formula, space group, system, method, remark, result
near-interface Si vacancy with added H in an amorphous SiO2/amorphous InGaZnO4 stack, -, "in the amorphous SiO2, 1.8 Å away from interface 1", DFT (r2SCAN), one site in one model; includes a wider rearrangement of the stack; a broken-symmetry spin state; not checked against measurements, energy required to remove the H atom to a free neutral atom at fixed defect charge +2 4.40 eV
amorphous In-Zn oxide (In:Zn = 5:1), -, "H atom (neighbours In at 1.87 Å (which has 5 O), In at 1.88 Å (3 O); nearest O at 2.59 and 2.63 Å) at an O vacancy holding two H (charge 0; as two H on metals; the missing O was bonded to 3 In; nearest metals In at 1.8 Å, In at 2.2 Å, In at 2.3 Å, In at 3.1 Å and In at 3.3 Å)", HSE06 on r2SCAN geometries, "such values missed their lab check, which had only other elements; a learned potential made the glass; includes a lasting rearrangement of the glass", C_Q(²H) 0.070 MHz; quadrupolar asymmetry parameter η_Q 0.21
"Cl-covered monoclinic HfO2(-111), 9.2 Cl atoms/nm²", -, "ligand transfer Cl* + HCOOH → HCOO* + HCl, which hands HCOO to a top Hf atom (originally bonded to 4 O and 3 Cl), 1.31 nm² supercell", RPBE//r2SCAN+rVV10, not checked against measurements; a far lower form of the product probably exists; includes the strain of a crowded layer, "reaction energy before product desorption, relative to the separated reactants 0.54 eV"
hydroxylated (101) face of α-cristobalite (SiO2) bearing 4.9 Q³ silanols per nm², -, "etch step (*O)SiF3 + H2O(g) + H2O(g) → *OH + H2O(g) + SiF3(OH)(g) (H2O breaking the last Si-O back bond, with a second H2O as the proton's relay; once the site has reacted with 2 HF), cell area 1.63 nm²", r2SCAN+rVV10, this method missed its lab check on barriers; a higher saddle may lie on the way; the saddle covers only a later part of the step, "forward barrier from the adsorbed state 1.07 eV; E_TS (relative to separated reactants) -0.50 eV; overall activation energy (maximum energy rise from any state to any later state, desorption included) 1.74 eV"
"Si(110), with one H on each top Si atom, then modified (added HF: 0.8 per nm²)", -, "recoil ejection of F from the surface, kick along the outward normal to the F atom, which has 1 F-Si bond to the surface and is outermost, 1.25 nm² cell at 0 K", HSE06 on r2SCAN geometries, the same calculation in r2SCAN missed its lab check on differences between elements' cohesive energies, unrelaxed removal energy of neutral F (all atoms fixed) 5.96 eV
fluorinated α-Al2O3 (0001) surface with an F coverage of 10.2 nm⁻², -, "ligand transfer F* + SiHCl(CH3)2 → H* + SiFCl(CH3)2, which hands H to a top Al atom (originally bonded to 2 O and 2 F), 1.37 nm² supercell", RPBE//r2SCAN+rVV10, r2SCAN+rVV10 missed its lab check on barriers; a more strongly bound state lies off this path; the starting site has a lower form, "overall energy barrier, desorption included (largest energy rise from any state to any later state) 1.01 eV"
O on N's site with added H near the interface of Si3N4 on the polar faces of GaN, -, "6.0 Å from the Si3N4/N-face GaN(000-1) interface (interface 2), on the GaN side", DFT (r2SCAN), one site in one model; one charge is only metastable; the same calculation in HSE06 missed its lab check, "E_t − E_v (+2/+1), GaN 3.29 eV"
4H-SiC, P63mc, "P on Si's site next to Sc on Si's site, 4H polytype, charge +1, spin 1/2, on the quasi-cubic site of Si and the quasi-cubic site of Si, about C1 symmetry, nucleus: Sc with 5 C at 2.09 to 2.93 Å, part of the defect, 2.15 Å from the atom with the most spin", PBEsol on HSE06 geometries, -, Voronoi spin population of the atom 0.097 electrons
RuAl, Pm-3m, neutral ruthenium vacancy, RPBE on r2SCAN geometries, not checked against measurements, formation energy referenced to bulk Ru 1.62 eV
Ga2O3, C2/m, "isostructural with β-Ga2O3, b < c < a setting, β = 104°, uniaxial deformation normal to (010) without Poisson relaxation", DFT (r2SCAN), past the first instability in r2SCAN, in-plane normal stress along [100] at maximum stress (tension positive) 20.5 GPa; in-plane normal stress σ ⊥ [100] at σ_max (+ for tension) 4.46 GPa; d_min(Ga–O) at peak stress (neighbor pairs of the unstrained lattice) 1.86 angstrom; maximum Ga–O bond length at peak stress (bonds as defined in the unstrained crystal) 2.59 angstrom
InP, F-43m, "recoiling P atom, bonded to 4 In, 144-atom cell at 0 K, kicked along [-0.2 -1 -0.57], 29° from pointing at a bonded neighbour, on a line that passes 1.2 Å from the In atom 2.2 Å ahead, one trajectory after a recoil of 14.3 eV", r2SCAN molecular dynamics, -, "number of In lattice sites left unoccupied 0.00; number of P lattice sites left unoccupied 1; number of displaced atoms remaining (interstitial, off-site or antisite) 3; N_repl (same-species replacements) 0.00; distance between the initial and final positions of the primary knock-on atom (PKA) 3.1 angstrom"
hafnon (HfSiO4), -, "oxygen vacancy paired with a hydrogen interstitial defect, charge -2, C1 symmetry, local vibrational mode: the only one", RPBE at r2SCAN's lattice, -, "harmonic vibrational frequency (96-site supercell, single k-point) 1682 cm⁻¹"
zinc-blende ZnSe, F-43m, "titanium atom occupying a zinc lattice site, lowest-energy configuration for each charge state", DFT (r2SCAN), not checked against measurements, "lowest diagonal component of the elastic dipole tensor in its principal axes, for charge state +1 and a Fermi level at the valence band edge (positive if it swells the crystal) 3.6 eV; intermediate principal double-force moment of the defect (elastic dipole, positive = expansive), charge +1, Fermi level at the top of the valence band 3.6 eV; highest principal component of the elastic dipole tensor, P_max (charge state +1, Fermi level at the valence band maximum, positive for expansion of the host) 4.5 eV"
FeSi-type RuSi, P213, manganese interstitial defect, DD-RSH-CAM, -, "d_min(Mn–Si), q = +2 2.18 angstrom; d_min(Mn–Si), q = +1 2.18 angstrom; d_min(Mn–Si), q = 0 2.18 angstrom; d_min(Mn–Si), q = -1 2.19 angstrom"
Ru(0001) with a (2×2) O adlayer at quarter-monolayer coverage in hcp hollows, -, "band of the symmetric N-C stretch of CH3 bonded to N (4 modes per cell) at the reacting site after the step Hf(NMe2)4 → Hf(NMe2)3* + NMe2*, 1.0 nm² surface cell", DFT (PBEsol), such values missed their lab check in r2SCAN+rVV10; the product may have lower forms, intensity-weighted mean harmonic frequency 968 cm⁻¹
baddeleyite (ZrO2), -, "lanthanum atom occupying a zirconium lattice site paired with a hydrogen interstitial defect, charge +1, spin 1/2, about C1 symmetry, nucleus: La with 7 O at 2.29 to 2.45 Å and 1 H at 2.86 Å, part of the defect, 2.35 Å from the atom with the most spin", DD-PBE0 on HSE06 geometries, "a lower, rearranged state exists", Voronoi spin population of the atom 0.025 electrons